Simulation summary

ligand exchange between [Sb(OH)$_{6}$]⁻ and H$_{3}$PO$_{4}$ yielding [Sb(H$_{2}$PO$_{4}$)(OH)$_{5}$]⁻ and H$_{2}$O in aqueous solution, ligand, in any protonation state: phosphate by PBE0-D3(BJ)/SMD//B3LYP-D4 with no outer waters (remark: not checked against measurements, and ωB97M-V/SMD's mean absolute error on binding constants is 9.3 log units) → logarithm of the equilibrium constant (log_10 K) at 25 °C 8.7